Simulation summary

Within transition-state theory on RPBE//r²SCAN+rVV10, the reaction AsH2C(CH3)3(g) → AsHC(CH3)3* + H* (dissociative adsorption; AsHC(CH3)3 goes to the Ge atom and H to the Sn atom) at neighbouring atoms of two dimers in one row (bare Ge and bare Sn) on clean Ge(001)-(2×1) surface (cell cross-section 2.56 nm² parallel to the surface) (remark: r2SCAN+rVV10 missed its lab check on barriers) is found to have a log10 of the rate constant of crossing the barrier in s⁻¹ (from the adsorbed state, 300 °C) of 7.1, a log10 of the rate constant of crossing the barrier in s⁻¹ (from the adsorbed state, 400 °C) of 7.9 and a log10 of the rate constant of crossing the barrier in s⁻¹ (from the adsorbed state, 500 °C) of 8.5. Within transition-state theory on HSE06-D3(BJ)//r²SCAN+rVV10, the reaction O-H* + InMe2(dmp) → O-InMe(dmp)* + CH4 (first ligand exchange; dmp = 3-dimethylaminopropyl) on hydroxylated bixbyite In2O3(111), with 3.4 bridging OH per nm² (1.78 nm² cell) (remark: r2SCAN+rVV10 missed its lab check on barriers; a higher saddle may lie on the way) is found to have a log10 of the rate constant of crossing the barrier in s⁻¹ (from the adsorbed state, 100 °C) of 2.4, a log10 of the rate constant of crossing the barrier in s⁻¹ (from the adsorbed state, 200 °C) of 4.5, a log10 of the rate constant of crossing the barrier in s⁻¹ (from the adsorbed state, 300 °C) of 5.9 and a log10 of the rate constant of crossing the barrier in s⁻¹ (from the adsorbed state, 400 °C) of 6.9. The etch step (*Ge)SiH(OH)2 + HF(g) + H2O(g) → *GeH + H2O(g) + SiHF(OH)2(g) (HF breaking the last Si-Ge back bond, with H2O as the proton's relay) on Ge(111) with a monolayer of H (one on each outermost Ge atom) (computational cell spanning 1.25 nm² in the surface plane) was studied in transition-state theory on HSE06-D3(BJ)//r²SCAN+rVV10 (remark: r2SCAN+rVV10 missed its lab check on barriers), where its log10 of the rate constant of crossing the barrier in s⁻¹ (from the adsorbed state, 25 °C) equals -7.8, its log10 of the rate constant of crossing the barrier in s⁻¹ (from the adsorbed state, 250 °C) equals 0.3 and its log10 of the rate constant of crossing the barrier in s⁻¹ (from the adsorbed state, 600 °C) equals 4.6. Within transition-state theory on rev-vdW-DF2//r²SCAN+rVV10, the reaction O-WCl4* + H2O + H2O → O-WCl3(OH)* + HCl + H2O (co-reactant's ligand exchange; following O-H* + WCl5 → O-WCl4* + HCl; the grafted W is bonded to one O and one OH of the surface) on alpha-cristobalite SiO2 (101) surface, single silanol coverage 4.9 /nm² (cell cross-section 1.63 nm² parallel to the surface) (remark: r2SCAN+rVV10 missed its lab check on barriers; a higher saddle may lie on the way; a lower path may exist; the products lie above the transition state; the saddle may be that of another motion) is found to have a log10 of the rate constant of crossing the barrier in s⁻¹ (from the adsorbed state, 100 °C) of -1.5, a log10 of the rate constant of crossing the barrier in s⁻¹ (from the adsorbed state, 200 °C) of 2.0, a log10 of the rate constant of crossing the barrier in s⁻¹ (from the adsorbed state, 300 °C) of 4.3 and a log10 of the rate constant of crossing the barrier in s⁻¹ (from the adsorbed state, 400 °C) of 6.0. Within transition-state theory on HSE06-D3(BJ)//r²SCAN+rVV10, the reaction Se (adatom) + Si (top layer) → Se (top layer) + Si (adatom) (an adatom's exchange into the top layer) on clean Si0.5Ge0.5(001)-(2×1) surface, pseudomorphically strained to Si (−2.0% strain) (cell cross-section 2.36 nm² parallel to the surface) (remark: not checked against measurements; one random arrangement of the alloy) is found to have a log10 of the rate constant of crossing the barrier in s⁻¹ (400 °C) of 0.3, a log10 of the rate constant of crossing the barrier in s⁻¹ (600 °C) of 3.2, a log10 of the rate constant of crossing the barrier in s⁻¹ (800 °C) of 5.0 and a log10 of the rate constant of crossing the barrier in s⁻¹ (1000 °C) of 6.3. Within transition-state theory on HSE06-D3(BJ)//r²SCAN+rVV10, the reaction O-H* + WF6 → O-WF5* + HF (first ligand exchange) on Si0.5Ge0.5(100), with OH on each dimer's Si and H on its Ge, on alternate sides of the row (cell cross-section 1.22 nm² parallel to the surface) (remark: r2SCAN+rVV10 missed its lab check on barriers; one random arrangement of the alloy) is found to have a log10 of the rate constant of crossing the barrier in s⁻¹ (from the adsorbed state, 300 °C) of 8.1 and a log10 of the rate constant of crossing the barrier in s⁻¹ (from the adsorbed state, 400 °C) of 8.8. Within transition-state theory on HSE06-D3(BJ)//r²SCAN+rVV10, the reaction OH* + H* → H2O(g) (recombinative desorption) at two neighbouring top atoms (In-OH and In-H) on (0001) surface of InN, hydrogen-terminated away from the reaction site (H-covered to 0.75 monolayer, 1.30 nm² periodic surface cell) (remark: r2SCAN+rVV10 missed its lab check on barriers; the products lie above the transition state; the surface rearranged as it relaxed) is found to have a log10 of the rate constant of crossing the barrier in s⁻¹ (400 °C) of 4.3, a log10 of the rate constant of crossing the barrier in s⁻¹ (550 °C) of 6.0 and a log10 of the rate constant of crossing the barrier in s⁻¹ (700 °C) of 7.2. Within transition-state theory on ωB97M-V//r²SCAN+rVV10, the reaction O-H* + O-AlMeCl* → (O)2AlCl* + CH4 (later ligand exchange; following O-H* + AlMe2Cl → O-AlMeCl* + CH4; the grafted Al is bonded to one O and two OH of the surface) on a-Ta2O5 with 4.7 OH/nm² (cell cross-section 1.27 nm² parallel to the surface) (remark: r2SCAN+rVV10 missed its lab check on barriers; one patch of a glass that a learned potential made) is found to have a log10 of the rate constant of crossing the barrier in s⁻¹ (100 °C) of 0.7, a log10 of the rate constant of crossing the barrier in s⁻¹ (200 °C) of 3.1, a log10 of the rate constant of crossing the barrier in s⁻¹ (300 °C) of 4.6 and a log10 of the rate constant of crossing the barrier in s⁻¹ (400 °C) of 5.7. The reaction C2H5* → H* + C2H4(g) (β-hydride elimination; the group's β H atom goes to a surface Sb atom that is three or more bonds from its site) at two bonded surface atoms (In-C2H5 and bare Sb) on otherwise clean InSb(110) (1.80 nm² cell) was studied in transition-state theory on r²SCAN+rVV10 (remark: not checked against measurements; the products lie above the transition state), where its log10 of the rate constant of crossing the barrier in s⁻¹ (from the start of the path, 300 °C) equals 0.1, its log10 of the rate constant of crossing the barrier in s⁻¹ (from the start of the path, 400 °C) equals 2.0 and its log10 of the rate constant of crossing the barrier in s⁻¹ (from the start of the path, 500 °C) equals 3.4. The reaction SiH3* → SiH2* + H* (decomposition of an adsorbed fragment; the group's H moves to a surface Si atom that is bonded to its site) at the two atoms of one dimer (Si-SiH3 and bare Si) on otherwise H-covered 3C-SiC(001)-2×1 (1.52 nm² cell) was studied in transition-state theory on RPBE//r²SCAN+rVV10 (remark: r2SCAN+rVV10 missed its lab check on barriers), where its log10 of the rate constant of crossing the barrier in s⁻¹ (1100 °C) equals 9.3, its log10 of the rate constant of crossing the barrier in s⁻¹ (1350 °C) equals 9.9 and its log10 of the rate constant of crossing the barrier in s⁻¹ (1600 °C) equals 10.4. Within transition-state theory on r²SCAN+rVV10, the etch step (*N)(*O)2Si(NH2) + HF(g) + HF(g) → (*N)(*O)SiF(NH2) + *OH + HF(g) (HF breaking the Si-O back bond, with a second HF as the proton's relay) on amorphous Si2N2O with 1.7 NH2, 3.4 OH and 3.4 NH per nm² (at the Si that starts bonded to O at 1.63, O at 1.64, N at 1.71 and N at 1.72 Å, whose 1.63 Å bond breaks, 1.18 nm² cell) (remark: this method missed its lab check on barriers; a higher saddle may lie on the way; its edge-sharing tetrahedra may be unusually reactive; one patch of a glass that a learned potential made; one site of one small amorphous model; the products lie above the transition state; the surface is metastable, as it has a lower form) is found to have a log10 of the rate constant of crossing the barrier in s⁻¹ (from the adsorbed state, 25 °C) of -8.6, a log10 of the rate constant of crossing the barrier in s⁻¹ (from the adsorbed state, 250 °C) of 0.4 and a log10 of the rate constant of crossing the barrier in s⁻¹ (from the adsorbed state, 600 °C) of 5.3. Within transition-state theory on r²SCAN+rVV10, the ligand transfer F* + Zn(CH3)2 → CH3* + ZnF(CH3), which hands CH3 to a top Al atom (originally bonded to 2 O and 2 F) on (0001) surface of fluorinated α-Al2O3, 10.2 F atoms/nm² (simulation cell with a 1.37 nm² cross-section parallel to the surface) (remark: this method missed its lab check on barriers; the products lie above the transition state; the starting site has a lower form) is found to have a log10 of the rate constant of crossing the barrier in s⁻¹ (from the adsorbed state, 150 °C) of 10.7, a log10 of the rate constant of crossing the barrier in s⁻¹ (from the adsorbed state, 250 °C) of 10.9 and a log10 of the rate constant of crossing the barrier in s⁻¹ (from the adsorbed state, 350 °C) of 11.1.